Computed values

When Mg on Cu's site in Cu2CdGeSe3S in Cm is calculated with r²SCAN with HSE06 band edges, the (+1/0) CTL above the VBM is 1.01 eV and the (+1/0) CTL below the CBM is 0.01 eV.